{"formula": "wurtzite aluminum nitride", "sg": "P63mc", "case": "Ta at the Al position (Ta_Al), charge 0, spin 1, about C3v symmetry, nucleus: Al with 4 N at 1.87 to 1.91 Å, 3.31 Å from the atom with the most spin, mean of 3 alike", "xc": "DD-PBE0 on HSE06 geometries", "remark": "the isotropic part lacks core polarization", "²⁷Al isotropic hyperfine coupling constant [MHz]": 7.88, "²⁷Al dipolar hyperfine coupling b (A∥ = a_iso + 2b) [MHz]": 0.60}
{"formula": "alpha-alumina", "case": "complex of Ca at the Al position and Zn at the Al position (Ca_Al–Zn_Al), charge -1, spin 1/2, about C1 symmetry, nucleus: Al with 6 O at 1.82 to 1.97 Å, 1.97 Å from the atom with the most spin", "xc": "PBEsol on HSE06 geometries", "remark": "the isotropic part lacks core polarization", "²⁷Al isotropic hyperfine coupling constant [MHz]": -12.8, "²⁷Al dipolar hyperfine coupling b (A∥ = a_iso + 2b) [MHz]": 0.65}